A C–N defect pair (C_B–N_B) in hexagonal BN (at the measured lattice, charge 0, spin 1/2, about C1 symmetry, nucleus: B with 3 N at 1.43 to 1.44 Å, 2.42 Å from the atom with the most spin, the lower in isotropic coupling's size of 2 such) was studied in HSE06 (remark: in a test radical the isotropic part was over 25% off the all-electron value), where its principal ¹¹B hyperfine value (smallest in size) equals 11.8 MHz, its principal ¹¹B hyperfine value (middle in size) equals 13.0 MHz, its principal ¹¹B hyperfine value (largest in size) equals 19.3 MHz and its core-polarization part of the isotropic ¹¹B hyperfine coupling equals -1.10 MHz.